Computed values

When the reaction Be (adatom) + Ga (top layer) → Be (top layer) + Ga (adatom) (an adatom's exchange into the top layer) on clean GaN(10-10) (1.32 nm² cell) is calculated with r²SCAN+rVV10 (remark: not checked against measurements), the forward reaction barrier, E_a,fwd is 0.47 eV and the activation energy of the reverse reaction is 2.33 eV.